Within ωB97X-D3(BJ), gaseous Rh(MeCp) (name: (methylcyclopentadienyl)rhodium) is found to have a q_Hirshfeld(Rh) of 0.23 e, a q_Hirshfeld(MeCp) of -0.23 e, a spin population (Hirshfeld) of the rhodium atom of 1.58 and a Hirshfeld spin population on the MeCp ligand of 0.42.